[DFT-r2SCAN] a-InGaZnO4, O atom (bonded to 1 In, 1 Ga and 2 Zn; 3.35 Å from the defect) at an O vacancy holding one H (charge -1; as H on metal; the missing O was bonded to 1 In, 1 Ga and 1 Zn; nearest metals Ga at 1.8 Å, Zn at 2.1 Å, In at 2.6 Å, Zn at 2.7 Å and Zn at 3.3 Å) (remark: not checked against measurements; a learned potential made the glass; it may ionize in a larger cell; metals trap two of the electrons, and in HSE06 such forms are almost never as stable as charge +1; includes a lasting rearrangement of the glass; without the cell's charged background, about 0.2 eV higher per unit of positive charge; with the core hole its sign may differ): initial-state chemical shift of the O 1s binding energy from its mean in the defect-free film = 0.37 eV, O 1s BE shift (initial state only, same atom, defective minus pristine) = 0.01 eV